Calculated properties

LuSc2InGaN5 [Imm2] by r2SCAN (remark: doubtful: the cell and its end members may not have kept one structure) => mixing energy relative to Sc₃InGaN₅ and Lu₃InGaN₅ in the Imm2 structure 15.64 meV per atom